vdW-DF3-opt1 gives the (110) facet of Li2O (Fm-3m) (8.1 Å film) (remark: doubtful: it includes the strain energy of another functional's geometry) a specific surface energy of 1.15 J/m².
DFT-HSE06 predicts that the (10-10) facet of Nb6CN2 (P-31m) (9.2 Å film) (remark: doubtful: it includes the strain energy of another functional's geometry) has a specific surface energy of 2.86 J/m².
PET-OMat-S (machine-learned potential) gives the (100) facet of TiVAl2 (I4/mmm) (11.6 Å film) a specific surface energy of 1.68 J/m².
rev-vdW-DF2 predicts that the (100) facet of Sr4Au2N (I4/mmm) (7.6 Å film) (remark: doubtful: it includes the strain energy of another functional's geometry) has a specific surface energy of 0.57 J/m².
SevenNet-l3i5+D3(BJ) (machine-learned potential) gives the (001) surface of KSmF4 (Pnma) (15.3 Å film) a specific surface energy of 0.59 J/m².
r2SCAN+rVV10 gives the (110) surface of Mg3Ir2Ag (P4/mmm) (4.5 Å film) a specific surface energy of 1.60 J/m².
r2SCAN-L gives the (100) facet of TaRh (Pmma) (20.4 Å film) (remark: doubtful: it includes the strain energy of another functional's geometry) a specific surface energy of 2.22 J/m².
DFT-r2SCAN predicts that the (10-11) facet of V2Pd2C (R-3m) (4.9 Å film) has a specific surface energy of 2.05 J/m².